First-principles data

crystal	space group	case	functional	result
cubic PbLa3I3(1 1 0) slab	I4132	a half layer of La2I4 termination above PbLa3I3	r2SCAN+rVV10	surface relaxation Δz of the outer La atoms (relative to the slab center, outward positive) -0.37 angstrom
corundum-type V2O3	R-3c	(01-12) surface, ending in O over V	DFT (r2SCAN)	surface relaxation Δz of the outer O atoms (relative to the slab center, outward positive) -0.06 angstrom
orthorhombic LiTbO2(1 0 0) slab	Pnma	O termination above Tb	DFT (r2SCAN)	surface relaxation Δz of the outer O atoms (relative to the slab center, outward positive) -0.08 angstrom
Fe2Si	P-3m1	(10-10) surface, ending in FeSi over 2 Fe	DFT (r2SCAN)	surface relaxation Δz of the outer Fe atoms (relative to the slab center, outward positive) 0.11 angstrom; surface relaxation Δz of the outer Si atoms (relative to the slab center, outward positive) 0.07 angstrom